{"compound": "Li3In2CoO6", "space_group": "C2/m, no. 12", "method": "PBEsol", "bulk modulus [GPa]": 113}
{"compound": "perovskite barium stannate", "method": "RPBE+D3", "bulk modulus [GPa]": 126, "experimental value": "bulk modulus = 146 GPa (cubic, ceramic)"}
{"compound": "Sn4SSe7", "space_group": "Pm, no. 6", "method": "PET-OMAD-S+D3(BJ) (machine-learned potential)", "bulk modulus [GPa]": 46}
{"compound": "CsRbLiInCl6", "space_group": "F-43m, no. 216", "method": "PBEsol", "bulk modulus [GPa]": 24}
{"compound": "Na4Fe2ZnCdAs4", "space_group": "I-42m, no. 121", "method": "MACE-MPA-0 (machine-learned potential)", "remark": "not the ground state", "bulk modulus [GPa]": 32}
{"compound": "Nb3AsP2", "space_group": "Imm2, no. 44", "method": "PET-OMat-S (machine-learned potential)", "bulk modulus [GPa]": 175}
{"compound": "Ni9Al2Ge", "space_group": "P-3m1", "method": "SevenNet-l3i5 (machine-learned potential)", "bulk modulus [GPa]": 197}
{"compound": "Hg4SeTe3", "space_group": "Pmm2, no. 25", "method": "PET-OMat-S (machine-learned potential)", "bulk modulus [GPa]": 34}